Simulation summary

Within HSE06, potassium molybdenum oxide (K₂Mo₂O₇) [C2/m, #12] is found to have a theoretical E_g^dir of 5.56 eV and a theoretical E_gap with SO coupling of 5.50 eV.
Within r2SCAN+U, Ba2ZnNiO5 [Imma] is found to have a first-stage gravimetric O₂ release capacity of 3.3 %.
Within r2SCAN, TlRh3O6 [Cmcm] is found to have a cell volume per atom of 15.4 Å^3/atom.
Hg3 Se1 Te2 [C2, #5] was studied in r2SCAN+rVV10, where its G equals 14 GPa and its Young's modulus equals 34 GPa.
Within r2SCAN, the (100) facet of CuAl2-type Zr₂Ni (non-spin-polarized) is found to have a surface energy σ of 1.97 J/m^2.
O2 S1 Sb1 Y1 [Pnma, #62] was studied in HSE06+D3, where its heat of formation equals -2.14 eV atom⁻¹.
Within r2SCAN, Ba1 Hf6 S24 Sb4 Ta2 [P3̄1m, #162] is found to have a G of 13 GPa and a Young's modulus of 34 GPa.
lithium niobium oxide (Li₆Nb₂O₇) [P1̄, #2] was studied in HSE06, where its theoretical E_g^dir equals 1.45 eV.
Na2P3H [P-1] was studied in r2SCAN, where its heat of formation equals -0.32 eV atom⁻¹.
Within r2SCAN+rVV10, the (101) surface of NiIrGe2 [P21] (no spin) is found to have a surface energy σ of 0.86 J/m^2.
Within r2SCAN, the (10-1) surface of Nb2Mo4C5 [C2/m] is found to have a surface energy σ of 1.70 J/m^2.
Within r2SCANh, Nb7TcB8O32 [I-42m] is found to have a theoretical E_gap with SO coupling of 2.16 eV, a ρ of 5.30 g/cm^3 and a decomposition energy (negative if stable) of 36 meV per atom.